First-principles data

CCSD(T)//ωB97X-D3(BJ) run on the gas-phase dissociation SiH(vinyl) → SiH + C2H3 (remark: not checked against measurements) finished: bond dissociation energy at 0 K = 3.60 eV
CCSD(T)//PBE0-D3(BJ) run on the gas-phase reaction Si(NHiPr)(OMe)3 → Si(NH2)(OMe)3 + propene (remark: not checked against measurements) finished: activation enthalpy at 298 K (one step) = 300.4 kJ/mol
LC-ωPBE-D3(BJ)/SMD//B3LYP-D4 run on SiH(OH)-Si bond cleavage on model Si(100) (edge of a Si10 cage, H caps, etchant: HF2⁻, solvent: water), 3 further explicit waters, etchant at 1 mol/L, associative path (remark: this method missed its lab check) finished: Gibbs energy of the reactant complex relative to the separated reactants (25 °C) = 18.0 kJ/mol, Gibbs energy of the first transition state relative to the separated reactants (Si-F forms and 2 H transfers, 25 °C) = 60.5 kJ/mol, Gibbs energy of the first intermediate relative to the separated reactants (adduct, 25 °C) = 46.0 kJ/mol, Gibbs energy of the second intermediate relative to the separated reactants (with the bond broken and a new group on the center, 25 °C) = 66.2 kJ/mol, Gibbs energy of the third transition state relative to the separated reactants (H transfer, 25 °C) = 70.2 kJ/mol, Gibbs energy of the product complex relative to the separated reactants (25 °C) = -61.3 kJ/mol
RPBE-D3//r2SCAN+rVV10 run on Zr(OEt)4 adsorbed on α-cristobalite SiO2(101) with 4.9 single silanols per nm², coverage 0.61 per nm², intact (remark: the same calculation in r2SCAN+rVV10 missed its lab check; counts from the monomer, though the vapour can be largely dimers) finished: adsorption energy (negative if bound) = -1.25 eV